{"compound": "Au-Zn-In compound Au5Zn4In", "space_group": "P4/mmm", "method": "r²SCAN", "optical absorption per unit volume of a small spherical particle in water between 400 and 700 nm [μm²/μm³]": 9.7, "optical absorption per unit volume of a small spherical particle in water between 700 and 1350 nm [μm²/μm³]": 2.4}
{"compound": "YNbC2 (yttrium niobium carbide)", "space_group": "Pnma", "method": "r²SCAN", "optical absorption per unit volume of a small spherical particle in water between 400 and 700 nm [μm²/μm³]": 15, "optical absorption per unit volume of a small spherical particle in water between 700 and 1350 nm [μm²/μm³]": 5.8}